First-principles data

HgBr2, sheet; TPSS; ionization energy: 7.16 eV
FeHO2 (Pmn2_1); PBE (remark: doubtful: it includes the strain energy of another functional's geometry); energy relative to the Pnma structure: -7.89 meV/atom